{"compound": "TiGe", "space_group": "P2₁3", "method": "PET-OMAD-S (machine-learned potential)", "E_f [eV atom⁻¹]": -0.57}
{"compound": "Ag₂ZnTiS₂Te₂", "space_group": "Fmm2", "method": "r2SCAN", "E_f [eV atom⁻¹]": -0.59}
{"compound": "PtNi2Si", "space_group": "I4/mcm", "method": "optB86b-vdW", "E_f [eV atom⁻¹]": -0.50}
{"compound": "IrPt2Fe", "space_group": "Pmmm", "method": "r2SCAN", "remark": "not the ground state; doubtful", "E_f [eV atom⁻¹]": -0.10}
{"compound": "AgTaCl₆", "space_group": "R-3", "method": "HSE06", "E_f [eV atom⁻¹]": -1.24}
{"compound": "Sc₄Au₆CuPd", "space_group": "I4mm", "method": "HSE06", "E_f [eV atom⁻¹]": -0.83}
{"compound": "Ba₂BO₃Br", "space_group": "P321", "method": "SevenNet-0 (machine-learned potential)", "E_f [eV atom⁻¹]": -2.71}
{"compound": "ordered Cd₀.₅Hg₀.₅Se", "space_group": "I-42d", "method": "HSE06", "E_f [eV atom⁻¹]": -0.54}
{"compound": "In₂AlP₂As", "space_group": "P-3m1", "method": "PBEsol", "E_f [eV atom⁻¹]": -0.13}
{"compound": "AlB₅P₅As", "space_group": "Pm", "method": "HSE06", "E_f [eV atom⁻¹]": -0.27}
{"compound": "Y₂ZnAl", "space_group": "Amm2", "method": "HSE06", "remark": "doubtful: it includes the strain energy of another functional's geometry", "E_f [eV atom⁻¹]": -0.43}
{"compound": "Li₃Rh₆Si₂Ge", "space_group": "Immm", "method": "r2SCAN+rVV10", "E_f [eV atom⁻¹]": -0.80}
{"compound": "PdNiIn", "space_group": "P4/nmm", "method": "SevenNet-l3i5 (machine-learned potential)", "E_f [eV atom⁻¹]": -0.23}
{"compound": "ordered HgSe₀.₇₅Te₀.₂₅", "space_group": "Cm", "method": "r2SCAN", "E_f [eV atom⁻¹]": -0.23}
{"compound": "ordered Cs₀.₅Na₀.₅LaO₂", "space_group": "P-6m2", "method": "r2SCAN", "E_f [eV atom⁻¹]": -2.86}
{"compound": "ordered Fe₃Sn₀.₅Ge₀.₅", "space_group": "P4/mmm", "method": "r2SCAN", "E_f [eV atom⁻¹]": 0.02}
{"compound": "ordered In₀.₅Ga₀.₅P₀.₇₅Sb₀.₂₅", "space_group": "Cmm2", "method": "HSE06", "E_f [eV atom⁻¹]": -0.29}
{"compound": "GaAl₃NAs₃", "space_group": "R3m", "method": "SevenNet-l3i5 (machine-learned potential)", "E_f [eV atom⁻¹]": -0.33}
{"compound": "ZrMoS₂Te₂", "space_group": "P3m1", "method": "rVV10", "E_f [eV atom⁻¹]": -0.76}
{"compound": "YZrNi₄Al₂", "space_group": "P-6m2", "method": "PET-OMat-S (machine-learned potential)", "E_f [eV atom⁻¹]": -0.61}
{"compound": "Pb₂ZnSSe₂", "space_group": "Imm2", "method": "PET-MAD-S 1.6 (machine-learned potential)", "E_f [eV atom⁻¹]": -0.60}
{"compound": "VGe", "space_group": "P2₁3", "method": "r2SCAN", "E_f [eV atom⁻¹]": -0.26}
{"compound": "MgAuO₂", "space_group": "C2/m", "method": "LDA", "remark": "doubtful: it includes the strain energy of another functional's geometry", "E_f [eV atom⁻¹]": -1.51}
{"compound": "ordered LaZn₀.₅Hg₀.₅HfAs₃", "space_group": "Pm", "method": "PET-OMat-S (machine-learned potential)", "E_f [eV atom⁻¹]": -0.83}